Ba₆Sr₂Ca in #11 by r2SCAN (remark: metallic, and in good metals electrons carry most of the heat) → B/G ratio 1.48, longitudinal wave speed cL 2.46 km s⁻¹, transverse sound velocity 1.47 km s⁻¹, vm 1.63 km s⁻¹, Debye temperature θD 123 K, minimum phonon thermal conductivity 0.19 W/(m·K)
ordered Zr₂.₅Ti₀.₅Pd₂ in #123 by r2SCAN (remark: metallic, and in good metals electrons carry most of the heat) → B/G ratio 3.81, longitudinal wave speed cL 4.64 km s⁻¹, transverse sound velocity 2.05 km s⁻¹, vm 2.31 km s⁻¹, Debye temperature θD 258 K, minimum phonon thermal conductivity 0.69 W/(m·K)
NaP in #19 by r2SCAN → B/G ratio 2.04, longitudinal wave speed cL 4.85 km s⁻¹, transverse sound velocity 2.64 km s⁻¹, vm 2.95 km s⁻¹, Debye temperature θD 317 K, minimum phonon thermal conductivity 0.73 W/(m·K)
SmRuAsO in #129 by r2SCAN (remark: metallic, and in good metals electrons carry most of the heat) → B/G ratio 2.14, longitudinal wave speed cL 4.68 km s⁻¹, transverse sound velocity 2.51 km s⁻¹, vm 2.80 km s⁻¹, Debye temperature θD 324 K, minimum phonon thermal conductivity 0.82 W/(m·K)
Sn₆Te₃SeS₂ in #12 by r²SCAN+rVV10 → B/G ratio 1.75, longitudinal wave speed cL 3.84 km s⁻¹, transverse sound velocity 2.19 km s⁻¹, vm 2.43 km s⁻¹, Debye temperature θD 238 K, minimum phonon thermal conductivity 0.49 W/(m·K)
ScCu2Ge2 in I4/mmm by r2SCAN (remark: metallic, and in good metals electrons carry most of the heat) → B/G ratio 2.09, longitudinal wave speed cL 5.28 km s⁻¹, transverse sound velocity 2.86 km s⁻¹, vm 3.19 km s⁻¹, Debye temperature θD 380 K, minimum phonon thermal conductivity 0.98 W/(m·K)
Ba₃AlS₄Br in #62 by r²SCAN+rVV10 → B/G ratio 1.95, longitudinal wave speed cL 4.23 km s⁻¹, transverse sound velocity 2.33 km s⁻¹, vm 2.60 km s⁻¹, Debye temperature θD 255 K, minimum phonon thermal conductivity 0.54 W/(m·K)
perovskite NaNiF₃ by r²SCAN+U → B/G ratio 2.08, longitudinal wave speed cL 5.76 km s⁻¹, transverse sound velocity 3.12 km s⁻¹, vm 3.48 km s⁻¹, Debye temperature θD 462 K, minimum phonon thermal conductivity 1.3 W/(m·K)
SrMg₂Au₂In in #164 by r2SCAN (remark: metallic, and in good metals electrons carry most of the heat) → B/G ratio 2.09, longitudinal wave speed cL 3.32 km s⁻¹, transverse sound velocity 1.80 km s⁻¹, vm 2.00 km s⁻¹, Debye temperature θD 209 K, minimum phonon thermal conductivity 0.47 W/(m·K)
La₂Co₂In in #65 by r2SCAN (remark: metallic, and in good metals electrons carry most of the heat) → B/G ratio 2.09, longitudinal wave speed cL 3.67 km s⁻¹, transverse sound velocity 1.98 km s⁻¹, vm 2.21 km s⁻¹, Debye temperature θD 228 K, minimum phonon thermal conductivity 0.51 W/(m·K)
Ag₈Zn₂Al in #12 by r2SCAN (remark: metallic, and in good metals electrons carry most of the heat) → B/G ratio 3.65, longitudinal wave speed cL 3.93 km s⁻¹, transverse sound velocity 1.76 km s⁻¹, vm 1.99 km s⁻¹, Debye temperature θD 233 K, minimum phonon thermal conductivity 0.64 W/(m·K)
La₃SbAs₂ in #71 by r²SCAN+rVV10 (remark: metallic, and in good metals electrons carry most of the heat) → B/G ratio 1.64, longitudinal wave speed cL 4.42 km s⁻¹, transverse sound velocity 2.56 km s⁻¹, vm 2.85 km s⁻¹, Debye temperature θD 269 K, minimum phonon thermal conductivity 0.54 W/(m·K)